| Compound | Space group | Functional | Remark | Total energy with respect to the Pmm2 structure [meV/atom] |
|---|---|---|---|---|
| tetragonal WMoPt₂ | #123 | RPA@r2SCAN | - | 88.38 |
| tetragonal W₂IrPt | #123 | WC | doubtful: it includes the strain energy of another functional's geometry | 45.64 |